Calculated properties

Q: What does LAK on r2SCAN geometries give for an O atom (bonded to 2 Ga and 1 Zn; 2.72 Å from the defect) at interstitial H (charge +1; as a hydroxyl; nearest metals Zn at 2.4 Å, Ga at 2.4 Å, In at 2.6 Å, In at 2.6 Å and In at 2.7 Å) in amorphous InGaZnO_x (In/Ga/Zn molar ratio 1/2/1) (remark: such values missed their lab check; a learned potential made the glass)?
A: The quadrupole coupling C_Q of ¹⁷O is 4.28 MHz.

Task: estimate the r2SCAN with semicore states result for a Ga atom (bonded to 5 O at 1.86 to 1.99 Å) in non-crystalline In-Ga oxide of metal composition In:Ga = 1:1 (undefected host, quenched structure no. 6) (remark: such values missed their lab check; a learned potential made the glass).
Answer: quadrupole coupling C_Q of ⁷¹Ga 24.9 MHz

Q: What does r2SCAN-D4//ωB97X-D3(BJ) give for the gas-phase dissociation Ni(CO)2(NCMe) → Ni(CO)(NCMe) + CO (NCMe: acetonitrile) (remark: not checked against measurements)?
A: The bond dissociation energy at 0 K is 1.65 eV.

Q: What does DFT (r2SCAN) give for Al on Y's site next to Si on Y's site in cubic Y2O3 [Ia-3] (charge +1, C1 symmetry, atom: the defect's Si, with 4 O as neighbours)?
A: The single-atom (Einstein) wavenumber (stiffest axis, with all other atoms held) is 626 cm-1, the single-atom (Einstein) wavenumber (middle axis, with all other atoms held) is 572 cm-1 and the single-atom (Einstein) wavenumber (softest axis, with all other atoms held) is 561 cm-1.

Task: estimate the RPBE//r2SCAN+rVV10 result for the reaction O-H* + (O)2Si(OEt)2* → (O)3Si(OEt)* + EtOH (later ligand exchange; following O-H* + Si(OEt)4 → O-Si(OEt)3* + EtOH and then O-H* + O-Si(OEt)3* → (O)2Si(OEt)2* + EtOH; the grafted Si is bonded to two O of the surface) on hydroxylated α-Al2O3(0001) with 15.3 bridging OH per nm² (1.37 nm² supercell) (remark: not checked against measurements).
Answer: reaction energy (to the separated products) 0.08 eV, reaction energy (to the separated products, at the best site found) 0.05 eV, reaction energy (to the adsorbed products, before desorption) 0.21 eV and desorption energy of the gaseous product -0.13 eV

Q: What does DFT (PBEsol) give for 4-atom Zn nanocluster on ML h-BN (best structure from the search, no reaction with the substrate) (remark: the same calculation in r2SCAN+rVV10 missed its lab check)?
A: The binding energy per atom against isolated adatoms (positive if bound) is 0.37 eV, the energy to detach one atom as an isolated adatom is 0.90 eV, the energy per atom relative to the bulk metal is 1.16 eV, the binding energy per atom against free atoms (positive if bound) is 0.42 eV and the energy to split into adsorbed clusters of 2 and 2 atoms is 1.23 eV.

Q: What does r2SCAN on HSE06 geometries give for Be on Ga's site next to Fe on Ga's site in wurtzite GaN [P63mc] (charge 0, spin 3, about C1 symmetry, nucleus: Ga with 4 N at 1.93 to 1.95 Å, 3.16 Å from the atom with the most spin) (remark: a state with opposed spins is lower; not HSE06's ground state; the isotropic part lacks core polarization; in a test radical the isotropic part was over 25% off the all-electron value)?
A: The isotropic ⁶⁹Ga hyperfine coupling a is -10.3 MHz and the axial ⁶⁹Ga hyperfine coupling b (A∥ = a + 2b) is 0.79 MHz.

Q: What does r2SCAN+rVV10 give for the ligand transfer F* + NbCl5 → Cl* + NbFCl4, which hands Cl to the added Zr atom (originally bonded to 6 F) on (100) surface of β-ZrF4 with one ZrF4 unit added (1.54 nm² surface cell) (remark: not checked against measurements)?
A: The adsorption energy before reaction (negative if bound) is -1.16 eV, the reaction energy (from the separated reactants to the separated products) is 0.03 eV, the reaction energy (from the separated reactants to the adsorbed products, before desorption) is -1.19 eV and the desorption energy of the gaseous product is 1.22 eV.

Q: What does LC-ωPBE give for a Ge dangling bond (backed by three Ge) near the interface of GeO2 on Ge(110) (0.9 Å into the Ge from interface 1, total charge 0, reaction: Ge• + H2 → Ge-H + H) (remark: one path at one site in one model; may include a change elsewhere in the stack; not checked against measurements)?
A: The reaction energy from separated reactants to separated products is 1.19 eV.

Q: What does r2SCAN on r2SCAN+rVV10 geometries give for a Hf atom (bonded to 4 Cl, and to Si of the surface) of intact adsorbed HfCl4 on bare Si(111), with adatoms and rest atoms (2×2) (coverage 0.65 per nm²) (remark: the real surface's full reconstruction is left out; partly dissociated, with a bond stretched by over 18%; at best metastable, as a reacted form is lower)?
A: The Bader charge of Hf (ground state) is 2.15 e.

Q: What does r2SCAN+rVV10 give for the etch step *NH + HF(g) → F (on 1 Ti) + *NH-H (HF splitting its H-F bond) on TiN(111), with a full layer of NH in the places of the next N (0.93 nm² cell)?
A: The Bader charge of the reacting Ti atom at the transition state is 2.06 e, the Bader charge of the reacting N atom at the transition state is -1.41 e, the Bader charge of the reacting F atom at the transition state is -0.80 e and the Bader charge of the reacting H atom at the transition state is 0.41 e.

Q: What does hybrid DFT (HSE06) give for Ti_i in ordered ZnSe0.25S0.75 [P-43m, no. 215] (chemically ordered alloy) (remark: a lower state may be missing; this method missed its lab check on levels)?
A: The emission width at 300 K (hole capture at charge +1) is 0.30 eV.

Q: What does HSE06-D3(BJ)//r2SCAN+rVV10 with a CCSD(T) cluster correction give for the etch step (*Ge)SiH2F → *GeF + SiH2(g) (SiH2 leaving) on Ge(111), with one H on each top Ge atom (1.25 nm² cell) (remark: r2SCAN+rVV10 missed its lab check on desorption; other bonds change too)?
A: The reaction energy (to the separated products) is 3.76 eV.

Q: What does RPBE//rev-vdW-DF2 give for (CH3)2NNH2 adsorbed on Mo(110) precovered with 1.1 PhMe per nm² (1.75 nm² cell) (remark: the same calculation in rev-vdW-DF2 missed its lab check on clean surfaces)?
A: The adsorption energy (negative if bound) is -0.37 eV.

Q: What does DD-RSH-CAM give for interstitial Mn in HfZrO4 [Cmmm]?
A: The distance from the Mn atom to its nearest neighbour, O (charge -1) is 2.02 Å and the distance from the Mn atom to its nearest neighbour, O (charge -3) is 2.03 Å.

Task: estimate the LAK on r2SCAN geometries result for an O atom (bonded to 1 In and 2 Ga; to 2 In and 1 Ga without the defect; 2.82 Å from the defect) at interstitial H (charge -1; as a hydroxyl; nearest metals Ga at 2.3 Å, Ga at 2.4 Å, In at 2.7 Å, In at 2.8 Å and In at 3.0 Å) in amorphous InGaZnO_x (In/Ga/Zn molar ratio 2/3/1) (remark: such values missed their lab check; a learned potential made the glass; metals trap two of the electrons, and in HSE06 such forms are almost never as stable as charge +1; includes a lasting rearrangement of the glass).
Answer: quadrupole coupling C_Q of ¹⁷O 4.76 MHz